First-principles data

Task: estimate the PET-OMAD-S (machine-learned potential) result for TiV2Ga3 [Cmmm] (-2.4% uniaxial strain along [010]) (remark: without LO-TO splitting).
Answer: highest Γ-point phonon frequency 305 cm-1

Q: What does rVV10 give for SrBi2O4 [C2/m, #12] (uniaxially strained by -2% along [001]) (remark: without LO-TO splitting)?
A: The highest Γ-point phonon frequency is 626 cm-1.

Q: What does PBEsol give for Ta3V3CN2 [P3m1, #156] (remark: without LO-TO splitting)?
A: The highest Γ-point phonon frequency is 677 cm-1.

Task: estimate the HSE06 result for V3B4 [Immm, #71] (same cell size and shape as Mo3B4) (remark: without LO-TO splitting).
Answer: highest Γ-point phonon frequency 738 cm-1

Q: What does r²SCAN give for WC-type niobium(III) nitride (uniaxially strained by -3% along [11-20]) (remark: without LO-TO splitting)?
A: The highest Γ-point phonon frequency is 547 cm-1.

Task: estimate the MACE-MPA-0 (machine-learned potential) result for NbWAl [Fmm2, #42] (remark: without LO-TO splitting).
Answer: highest Γ-point phonon frequency 289 cm-1

Q: What does r²SCAN give for AgBiSTe [R3m, #160] (remark: without LO-TO splitting)?
A: The highest Γ-point phonon frequency is 183 cm-1.

Q: What does LDA give for Sc3SeS2 [Immm, #71] (remark: without LO-TO splitting)?
A: The highest Γ-point phonon frequency is 350 cm-1.

Task: estimate the LDA result for CsRbGeCl4 [I4mm, #107] (remark: without LO-TO splitting).
Answer: highest Γ-point phonon frequency 215 cm-1

Q: What does r²SCAN give for SrHfAs2O8 [P-3m1, #164] (remark: without LO-TO splitting)?
A: The highest Γ-point phonon frequency is 1006 cm-1.

Q: What does r²SCAN give for Mg3Zn2Se5 [R-3m] (remark: without LO-TO splitting)?
A: The highest Γ-point phonon frequency is 329 cm-1.

Q: What does PET-MAD-S 1.6 (machine-learned potential) give for ordered GaP0.8Sb0.2 [R3m, #160] (remark: without LO-TO splitting)?
A: The highest Γ-point phonon frequency is 383 cm-1.

Q: What does PBEsol give for Pt3Pd3Ge2Si [P-6, #174] (remark: without LO-TO splitting)?
A: The highest Γ-point phonon frequency is 367 cm-1.

Task: estimate the MACE-MPA-0 (machine-learned potential) result for ordered Si0.25Ge0.75 [R3m, #160] ((0001)-plane biaxial strain: +1.5%) (remark: without LO-TO splitting).
Answer: highest Γ-point phonon frequency 330 cm-1

Task: estimate the PBEsol result for Ga2AlBN4 [P-42m, #111] (remark: without LO-TO splitting).
Answer: highest Γ-point phonon frequency 752 cm-1

Task: estimate the LDA result for AgCuAl4 [P4/mmm, #123] (remark: without LO-TO splitting).
Answer: highest Γ-point phonon frequency 317 cm-1

Q: What does HSE06 give for CaRuN [P42/mmc] (remark: without LO-TO splitting)?
A: The highest Γ-point phonon frequency is 710 cm-1.

Task: estimate the r²SCAN result for Rb2AgInI4 [P2/m, #10] (remark: without LO-TO splitting).
Answer: highest Γ-point phonon frequency 100 cm-1

Q: What does r²SCAN give for RbScO2 [I-42d, #122] (under an applied pressure of 3 GPa) (remark: without LO-TO splitting)?
A: The highest Γ-point phonon frequency is 751 cm-1.

Q: What does Stillinger-Weber (force field) give for Cd2Hg2SeTe3 [P3m1, #156] (remark: without LO-TO splitting)?
A: The highest Γ-point phonon frequency is 218 cm-1.

Q: What does PBEsol give for Ba5Bi2OSe [P4/mmm] (on the lattice of Ba5Bi2OTe) (remark: without LO-TO splitting)?
A: The highest Γ-point phonon frequency is 196 cm-1.

Q: What does HSE06 give for K2CdSnBi2 [P3m1, #156] (remark: without LO-TO splitting)?
A: The highest Γ-point phonon frequency is 149 cm-1.

Task: estimate the PET-OMat-S (machine-learned potential) result for SrMgAg2Zn2 [P-3m1, #164] (remark: without LO-TO splitting).
Answer: highest Γ-point phonon frequency 192 cm-1

Task: estimate the r²SCAN result for Mg2PbO4 [Fd-3m, #227] (remark: without LO-TO splitting).
Answer: highest Γ-point phonon frequency 652 cm-1